{"compound": "Ga", "space_group": "R-3m", "method": "LDA", "electronic DOS in a window of about ±0.4 eV centered on the Fermi energy [states/eV per atom]": 0.279}
{"compound": "Ni2AuCuSn4", "space_group": "P-3m1", "method": "HSE06", "electronic DOS in a window of about ±0.4 eV centered on the Fermi energy [states/eV per atom]": 0.306}
{"compound": "SnCu₆O₈", "space_group": "Fm3̄m", "system": "at 1.5 GPa", "method": "MGGAC", "electronic DOS in a window of about ±0.4 eV centered on the Fermi energy [states/eV per atom]": 0.433}
{"compound": "ordered Ta₀.₂₅Nb₀.₇₅Au₂", "space_group": "Immm", "method": "r2SCAN", "electronic DOS in a window of about ±0.4 eV centered on the Fermi energy [states/eV per atom]": 0.326}